Calculated properties

aqueous equilibrium [Sb(OH)4]⁻ + C6H6O2 ⇌ [Sb(C6H4O2)(OH)2]⁻ + 2 H2O, ligand, in any protonation state: catecholate by r2SCAN-D4/SMD//B3LYP-D4 with no outer waters (remark: not checked against measurements, and ωB97M-V/SMD's mean absolute error on binding constants is 8.1 log units) → log10 of the equilibrium constant at 25 °C 10.2
monoclinic hafnium oxide (P2$_{1}$/c), vacancy–Sn defect pair (V$_{\mathrm{Hf}}$–Sn$_{\mathrm{Hf}}$), lowest-energy state along the hop path by r2SCAN (remark: a rival form or path lies close; an unsure charge correction; not checked against measurements) → relaxation volume (charge -4, Fermi level at the valence band top) 11.7 Å³, relaxation volume (charge -4, Fermi level at the conduction band bottom) 8.2 Å³
aqueous [TeOF2(OH)3]⁻, octahedral, singlet by B3LYP-D4/C-PCM with no outer waters → highest harmonic wavenumber 3735 cm-1
Al(Me-amd)Cl* → Al(Me-amd)* + Cl* on the Al/Rh-terminated RhAl(110) surface, Me-amd: N,N'-dimethylacetamidinate by rev-vdW-DF2 (remark: this method puts whole depositions too far uphill) → reaction energy (each species adsorbed separately) 0.07 eV
the gas-phase insertion Co(tmeda)Cl2 + SiCl2 → Co(SiCl3)(tmeda)Cl, tmeda: tetramethylethylenediamine by ωB97X-D3(BJ) → Co-Cl distance (broken bond, in the product) 3.79 Å, Co-Cl Mayer bond order (broken bond, in the product) 0.03, Co-Si distance (new bond in the product) 2.38 Å, Co-Si Mayer bond order (new bond in the product) 0.87, Si-Cl distance (new bond in the product) 2.07 Å, Si-Cl Mayer bond order (new bond in the product) 1.13
SiI3CH3 adsorbed on Cu(111) by rev-vdW-DF2 → shortest bond from adsorbate I to surface Cu 2.88 Å, C-H bond length within the adsorbate 1.10 Å, C-Si bond length within the adsorbate 1.88 Å, longest Si-I bond length within the adsorbate 2.52 Å
rutile-type TiO$_{2}$, (101) film strained 25% of the way to the lattice of MoO2, space group P1, the ideal rutile cell's axes, single domain at 0 K and fixed strain by r2SCAN+rVV10 with PBEsol's Born charges and ε∞ (remark: this method missed its lab check; its symmetry isn't settled; undoped rutile TiO2 comes out much too soft) → mean static permittivity 336, static permittivity normal to the film 346, static permittivity along a 238, static permittivity along b 277, static permittivity along c 493
Si_int inside the layer in free-standing MoSi$_{2}$N$_{4}$ monolayer by r2SCAN+rVV10 + SOC (remark: such values missed their lab check) → transition level above valence band (+2/+1) -0.59 eV, transition level below conduction band (+2/+1) 2.50 eV, transition level relative to the vacuum level (+2/+1) -6.07 eV
an isolated pair of neutral H and Zn atoms, lowest electronic state found, relative to the separate atoms by scalar-relativistic Hartree-Fock (remark: not checked against measurements) → interaction energy (0.25 Å apart) 406.4 eV, interaction energy (0.3 Å apart) 261.1 eV, interaction energy (0.35 Å apart) 174.2 eV, interaction energy (0.4 Å apart) 120.5 eV, interaction energy (0.45 Å apart) 86.11 eV, interaction energy (0.5 Å apart) 63.31 eV
baddeleyite (zirconia), native Zr interstitial (Zr$_{\mathrm{i}}$), charge -1, spin 1/2, about C1 symmetry, nucleus: Zr with 6 O at 2.13 to 2.48 Å and 2 Zr at 2.63 to 2.67 Å, part of the defect, 2.67 Å from the atom with the most spin by HSE06 → net spin on the atom (in its Voronoi cell) 0.218 electrons, net s spin on the atom (in its PAW sphere) 0.023 electrons, net p spin on the atom (in its PAW sphere) 0.015 electrons, net d spin on the atom (in its PAW sphere) 0.100 electrons, net f spin on the atom (in its PAW sphere) 0.001 electrons
SiGe (F-43m) with Bi on 6.25% of the Si sites (1.5×10²¹ cm⁻³), ordered alloy, periodic array of neutral dopants, at the undoped r2SCAN lattice, no spin-orbit coupling by r2SCAN (remark: the same calculation in HSE06 missed its lab check; the sampled k-points may miss some valleys) → optical effective mass (undoped host with as many electrons in jellium) 0.392 m_e, unscreened plasma energy (undoped host with as many electrons in jellium) 2.27 eV
gas-phase reaction ZrCl4(SMe2) → ZrCl4 + Me2S by a collision-limit estimate on CCSD(T)//PBE0-D3(BJ) (remark: not checked against measurements) → log10 of an upper bound on the high-pressure rate constant in s⁻¹ (200 °C) 9.6, log10 of an upper bound on the high-pressure rate constant in s⁻¹ (300 °C) 11.0, log10 of an upper bound on the high-pressure rate constant in s⁻¹ (400 °C) 12.0
free-standing (100) slab of tetragonal (P42/nmc) Hf$_{0.5}$Zr$_{0.5}$O$_{2}$ with 10 cation layers, indexed with a = 3.6 Å, b = 3.6 Å, c = 5.2 Å, alternating Hf/Zr layers, no adsorbates by one-shot HSE06 on r2SCAN+rVV10 orbitals and geometries (remark: not checked against measurements; it may have no barrier to the lower form; only metastable; the k-mesh can miss a band edge) → electron affinity (from the bulk band edge, mean of both faces) 1.78 eV
orthorhombic strontium calcium indium germanide (SrCa$_{2}$In$_{2}$Ge) (Cmcm), r2SCAN-optimized geometry with lattice parameters a < b < c by LAK + Boltzmann transport with a constant relaxation time (remark: the same calculation in r2SCAN missed its lab check on Hall coefficients for a constant mean free path; so anisotropic that a polycrystal's value can lie far from the mean) → ordinary weak-field Hall coefficient at 295 K (negative if electron-like) (field along a) 19.6 ×10⁻¹⁰ m³/C, ordinary weak-field Hall coefficient at 295 K (negative if electron-like) (field along b) -4.99 ×10⁻¹⁰ m³/C, ordinary weak-field Hall coefficient at 295 K (negative if electron-like) (field along c) -11.4 ×10⁻¹⁰ m³/C, ordinary weak-field Hall coefficient at 295 K (negative if electron-like) (averaged over directions) 1.05 ×10⁻¹⁰ m³/C
InGaZnO$_{4}$ (amorphous, quench rate = 270 K/ps), O atom (bonded to 1 In and 2 Ga at 1.87 to 2.20 Å), quenched, defect-free, sample ID 2 by LAK on r2SCAN geometries (remark: such values missed their lab check; a learned potential made the glass) → quadrupole coupling C_Q of ¹⁷O 5.14 MHz
amorphous In$_{2}$O$_{3}$, O atom (bonded to 4 In at 2.09 to 2.28 Å), quenched, defect-free, sample ID 4 by r2SCAN with semicore states (remark: such values missed their lab check; a learned potential made the glass) → quadrupole coupling C_Q of ¹⁷O -0.54 MHz
gas-phase reaction BH2(iPr) → BH2 + iPr by CCSD(T)//PBE0-D3(BJ) (remark: not checked against measurements) → bond dissociation enthalpy at 298 K 408.8 kJ/mol
fluorite-type lutetium dihydride (Fm$\bar{3}$m), r²SCAN geometry by r2SCAN + SOC + Boltzmann transport with a constant mean free path (remark: the same calculation in r2SCAN missed its lab check) → ordinary weak-field Hall coefficient at 295 K (negative if electron-like) 0.139 ×10⁻¹⁰ m³/C
*HCOO → *HCO + *O over W(110) by harmonic transition-state theory on optB88-vdW//rev-vdW-DF2 (remark: the same calculation in rev-vdW-DF2 missed its lab check on barriers; the saddle has no imaginary mode on a rigid slab; the saddle is mainly another motion than the bond's breaking) → log10 of the forward rate constant in s⁻¹ (200 °C) 11.4, log10 of the forward rate constant in s⁻¹ (300 °C) 11.7, log10 of the forward rate constant in s⁻¹ (400 °C) 11.9, log10 of the backward rate constant in s⁻¹ (300 °C, per site at unit coverages) -3.5
reaction Mo(CH2CHCH2)Cp(CO)2* → Mo(CH2CHCH2)Cp(CO)* + CO* on Mo(110) precovered with 4.6 H per nm², cell cross-section 1.75 nm^2 by r2SCAN+rVV10//rev-vdW-DF2 (remark: the same calculation in rev-vdW-DF2 missed its lab check on clean surfaces' barriers; a bond is so stretched that an adsorbate may be little more than its pieces; an adsorbed state may be short-lived) → activation barrier from the adsorbed reactant 0.32 eV
•Si≡O3 defect near the interface of SiO$_{2}$ on Si-strained Si$_{0.75}$Ge$_{0.25}$(001), 3.6 Å into the amorphous SiO2 from interface 2, total charge 0, reaction: Si-F + H2O → Si-OH + HF by r2SCAN + transition-state theory with a kT/h prefactor (remark: one path at one site in one model; not checked against measurements) → log10 of the zero-point-corrected forward rate per second (at 125 °C) -1.5, log10 of the zero-point-corrected forward rate per second (at 400 °C) 4.6
gas-phase reaction AgEt → AgH + C2H4 by CCSD(T)//PBE0-D3(BJ) (remark: not checked against measurements) → activation enthalpy at 298 K (one step) 228.4 kJ/mol
clean Pt(111) surface, C atom (in C8H10O2Ru; bonded to 3 C and Ru; one of 2 alike) of the adsorbed product of the step Ru(dmbd)(CO)3 → Ru(dmbd)(CO)2* + CO* (dmbd = 2,3-dimethylbutadiene), surface coverage 0.94 nm⁻² by r2SCAN ΔSCF on r2SCAN+rVV10 geometries (remark: not checked against measurements; the program warned about the relaxation's electronic state; the product may have lower forms; a charge-transfer final state, so the main line may lie higher) → core-level C 1s binding-energy shift (relative to C bonded to 3 C and Ru in gaseous Ru(dmbd)(CO)3, after adding the adsorbate-free surface's work function) -0.66 eV, final-state (screening) part of the C 1s shift (relative to C bonded to 3 C and Ru in gaseous Ru(dmbd)(CO)3, after adding the adsorbate-free surface's work function) -1.91 eV
non-crystalline ZrO$_{2}$ layer over a non-crystalline SiO$_{2}$ underlayer, mean line of the regular Zr atoms inside the amorphous ZrO2 in a stack by PBEsol ΔSCF on HSE06 geometries (remark: one small model of the interface) → difference of the Zr 3d binding energy from that of gaseous ZrF4 (the solid's counted from the valence band maximum of amorphous ZrO2, and the gas's from the vacuum level) -10.85 eV
hydroxylated β-Ga$_{2}$O$_{3}$(010) surface with 5.8 terminal and 5.8 bridging OH groups per nm², band of the bend of OH bonded to two Ga (the highest in wavenumber of 6 such; 2 modes per cell), supercell cross-section 1.4 nm² by PBEsol (remark: not checked against measurements) → infrared intensity (per cell, field normal to the surface) 5.1 km/mol
OH-terminated α-cristobalite SiO$_{2}$(101) bearing 4.9 single Si–OH groups per square nanometer, O atom (in Cl3GeH2HfO3; bonded to H and Ge; accepting an H bond from O, donating an H bond to O; one of 2 alike) of the adsorbed product of the step Ge-O-H* + HfCl4 → Ge-O-HfCl3* + HCl (earlier: GeCl4 binds at O-H and loses Cl as HCl, then H2O replaces the grafted group's Cl with OH, releasing HCl (three times)), surface coverage 0.61 nm⁻² by PBEsol ΔSCF on r2SCAN+rVV10 geometries (remark: its lab check passed, but had no case like this; the product may have lower forms) → core-level O 1s binding energy (from the vacuum level of the adsorbate-free surface, calibrated to one measured line) 537.86 eV, core-level O 1s binding-energy shift (relative to the substrate's own line) -0.08 eV
silicon (Si), O–B defect pair (O$_{\mathrm{i}}$–B$_{\mathrm{Si}}$), charge -1, C1 but nearly Cs symmetry, local vibrational mode: the 4th highest of 5 by r2SCAN → harmonic wavenumber 609 cm-1, harmonic wavenumber (¹⁰B in place of ¹¹B at the defect's B) 612 cm-1
amorphous Al$_{2}$O$_{3}$ surface at a coverage of 7.2 OH per nm², In atom (bonded to 3 C, and to O of the surface) of intact adsorbed InMe3, surface coverage 0.90 nm⁻² by HSE06 ΔSCF on r2SCAN+rVV10 geometries (remark: not checked against measurements; one small patch, and a learned potential made the glass; the surface is metastable, as it has a lower form; at best metastable, as a reacted form is lower; a bond of the surface opens) → core-level In 3d5/2 binding-energy shift (relative to In bonded to 3 C in gaseous InMe3) -2.00 eV
splitting of chemisorbed SiF$_{2}$CH$_{3}$ into adsorbed SiFCH$_{3}$ and a fluorine adatom on Si-terminated C54-type TiSi$_{2}$(111) by harmonic transition-state theory on r2SCAN+rVV10//rev-vdW-DF2 (remark: the same calculation in rev-vdW-DF2 missed its lab check on barriers) → log10 of the forward rate constant in s⁻¹ (200 °C) 8.4, log10 of the forward rate constant in s⁻¹ (300 °C) 9.1, log10 of the forward rate constant in s⁻¹ (400 °C) 9.6, log10 of the backward rate constant in s⁻¹ (300 °C, per site at unit coverages) 11.7
clean RuAl(110) slab, surface Ru atom (bonded to H, 6 Al and 4 Ru, and to C of the adsorbate; 0.1 Å above the adsorbate-free surface's top heavy atom; one of 2 alike) beside reacted GaEt3 (split into C2H5Ga (on Al and Ru) and 2 × C2H5 (on Ru)), surface coverage 1.00 nm⁻² by r2SCAN+rVV10 (remark: other products may be lower) → bond length Ru-H 1.90 Å, shortest bond length Ru-Al 2.53 Å, longest bond length Ru-Al 2.64 Å, shortest bond length Ru-Ru 2.87 Å, longest bond length Ru-Ru 3.10 Å, bond length Ru-C (to the adsorbate) 2.30 Å
reaction TaCp(NH)(CO)* → TaCpN(CO)* + H* on N-terminated ε-TaN(10-11) by harmonic transition-state theory on RPBE//rev-vdW-DF2 → log10 of the forward rate constant in s⁻¹ (200 °C) 2.0, log10 of the forward rate constant in s⁻¹ (300 °C) 4.0, log10 of the forward rate constant in s⁻¹ (400 °C) 5.4, log10 of the backward rate constant in s⁻¹ (300 °C, per site at unit coverages) 0.1
CF$_{3}$(ads) on Co(0001) by rev-vdW-DF2 (remark: this method missed its lab check) → formation energy (against HF(g), CH4(g) and H2(g)) 2.41 eV